Calculated properties

Crystal	Symmetry	Method	Result	expt.
FeCN2	P63/mmc	r2SCAN	density 3.90 g/cm^3; E_coh 5.42 eV atom⁻¹	-
CsRbS	P-62m, no. 189	r2SCAN+rVV10	density 3.83 g/cm^3; E_coh 2.83 eV atom⁻¹	-
Co2GaAl5	P-6m2	PBE	density 4.73 g/cm^3; energy relative to competing phases 38 meV/atom; E_coh 4.09 eV atom⁻¹; density of states at the Fermi level 0.20 per eV per atom	-
Na5Ti2Cl12	P-3, no. 147	r2SCAN+rVV10	density 2.27 g/cm^3; energy relative to competing phases 39 meV/atom; E_coh 3.66 eV atom⁻¹; density of states at the Fermi level 0.50 per eV per atom	-
AgSrSF	P4/nmm, no. 129	r2SCAN	density 5.43 g/cm^3; energy relative to competing phases -16 meV/atom; E_coh 4.39 eV atom⁻¹	-
Cs2AuO2Br	Cmcm	r2SCAN+rVV10	density 6.21 g/cm^3; energy relative to competing phases 10 meV/atom; E_coh 3.37 eV atom⁻¹	-
HgPt2Se3	P-3m1, no. 164	r2SCAN	density 10.65 g/cm^3; energy relative to competing phases -47 meV/atom; E_coh 3.67 eV atom⁻¹; density of states at the Fermi level 0.12 per eV per atom	density = 10.9 g/cm³ (jacutingaite, synthetic)
Y3C4S	I4/mmm, no. 139	r2SCAN	density 4.48 g/cm^3; E_coh 6.57 eV atom⁻¹; density of states at the Fermi level 0.301 per eV per atom	-
Cs2NiO2(O2)	C2/c, no. 15	r2SCAN+U	density 4.10 g/cm^3	-
RbCrCl3	C2/c	PBE	density 2.85 g/cm^3; E_coh 3.26 eV atom⁻¹	-
YPtSi2	Immm, no. 71	PBE	density 7.78 g/cm^3; energy relative to competing phases -8 meV/atom; E_coh 5.70 eV atom⁻¹; density of states at the Fermi level 0.28 per eV per atom	-
TlAg3Te2	Pmmn, no. 59	PBE	density 8.00 g/cm^3; energy relative to competing phases 13 meV/atom; E_coh 2.54 eV atom⁻¹	-
Hf3Se2S4	C2/m	r2SCAN+rVV10	density 6.46 g/cm^3; energy relative to competing phases 2 meV/atom; E_coh 5.91 eV atom⁻¹	-
CuPt-ordered Ga2SbAs	R3m	r2SCAN+rVV10	density 5.48 g/cm^3; energy relative to competing phases 40 meV/atom; E_coh 3.26 eV atom⁻¹; density of states at the Fermi level 0.01 per eV per atom	-
MoSeBr3	C2/m	r2SCAN+rVV10	density 5.22 g/cm^3; energy relative to competing phases 26 meV/atom; E_coh 3.23 eV atom⁻¹	-
Al2VO4	Imma, no. 74	r2SCAN	density 4.19 g/cm^3; energy relative to competing phases 70 meV/atom; E_coh 6.27 eV atom⁻¹	-